Formula	System	Functional	Remark	Energy of the heaped or upright form less the flat-lying form [eV]
supported Nb_6 cluster on a single layer of MoS$_{2}$	no chemical reaction with the support	rev-vdW-DF2	the same calculation in r2SCAN+rVV10 missed its lab check	-2.44
6-atom In cluster on Ru(0001), with a full layer of H in fcc hollows	no chemical reaction with the support	r2SCAN+rVV10	this method missed its lab check; a larger cell may hold a lower, longer shape	0.33
Ta4 cluster on Cu(100)	no chemical reaction with the support	RPBE	the same calculation in r2SCAN+rVV10 missed its lab check	0.93
graphene with an adsorbed Au_5 cluster	no chemical reaction with the support	r2SCAN+rVV10	this method missed its lab check; a larger cell may hold a lower, longer shape	-0.01
Al cluster with 5 atoms on θ-TaN(0001), the next N sites being fully occupied by NH	no chemical reaction with the support	DFT-PBEsol	the same calculation in r2SCAN+rVV10 missed its lab check; an idealized termination; the flat form isn't level	-2.16
Pd_6 cluster on the bare WC(0001) surface with W as the outermost layer	no chemical reaction with the support	DFT-PBEsol	the same calculation in r2SCAN+rVV10 missed its lab check; a larger cell may hold a lower, longer shape	1.95
a 6-atom Ta cluster on bare TiN(100)	unreacted with the surface	DFT-PBEsol	the same calculation in r2SCAN+rVV10 missed its lab check; a larger cell may hold a lower, longer shape	1.44
Ru6 cluster on Mo(110)	no chemical reaction with the support	r2SCAN+rVV10	this method missed its lab check	1.74
a 2-atom Au cluster on α-cristobalite SiO2(101) with 4.9 single silanols per nm²	unreacted with the surface	DFT-PBEsol	the same calculation in r2SCAN+rVV10 missed its lab check; may include a change of the surface itself; the flat form isn't level	-0.31
a 3-atom Co cluster on monolayer WS2	unreacted with the surface	DFT-PBEsol	the same calculation in r2SCAN+rVV10 missed its lab check; rests on an intact structure that is metastable against reacting with the surface	0.78
Rh_4/α-Al$_{2}$O$_{3}$(0001) (fluorinated surface, 15.3 bridging F nm⁻²)	no chemical reaction with the support	r2SCAN+rVV10	this method missed its lab check	-0.48
a 6-atom Al cluster on bare Ge(100), with buckled dimers (p(2×2))	unreacted with the surface	rev-vdW-DF2	the same calculation in r2SCAN+rVV10 missed its lab check; may include a change of the surface itself; an atom lies within the surface; a larger cell may hold a lower, longer shape; the flat form isn't level	0.34